Task: estimate the r2SCAN+DMFT at 600 K with a fixed double counting, paramagnetic, from the conductivity under 0.5 eV result for rhombohedral NiFe₃Dy₂ [No. 166].
Answer: plasma energy ħω_p from σ1(ω) below 0.5 eV in dynamical mean-field theory 4.31 eV